{"compound": "Fe4HfSi2", "space_group": "P4_2/mnm, no. 136", "method": "PBE", "largest local magnetic moment (spin contribution) [Bohr magnetons]": 0.940}
{"compound": "HgO14P4V2", "space_group": "P-1, no. 2", "method": "PBE", "largest local magnetic moment (spin contribution) [Bohr magnetons]": 1.394}
{"compound": "Fe2LuO5Sr", "space_group": "Pmma, no. 51", "method": "r2SCAN", "largest local magnetic moment (spin contribution) [Bohr magnetons]": 3.910}
{"compound": "F8FeRb2V", "space_group": "P2/c, no. 13", "method": "r2SCAN", "largest local magnetic moment (spin contribution) [Bohr magnetons]": 4.250}
{"compound": "Cd2Mn3O8", "space_group": "C2/m, no. 12", "method": "PBEsol+U", "largest local magnetic moment (spin contribution) [Bohr magnetons]": 2.923}
{"compound": "Br2Mn", "space_group": "C2/m, no. 12", "method": "MS2", "largest local magnetic moment (spin contribution) [Bohr magnetons]": 4.477, "expt.": "Br2Mn (CdI2 type, P-3m1): ordered moment 5 μB (for Mn)"}
{"compound": "AlCl2CrO2", "space_group": "Pmm2, no. 25", "method": "LDA+U", "largest local magnetic moment (spin contribution) [Bohr magnetons]": 2.882}
{"compound": "hexagonal Gd2O3", "space_group": "P-3m1", "method": "LDA", "largest local magnetic moment (spin contribution) [Bohr magnetons]": 6.877}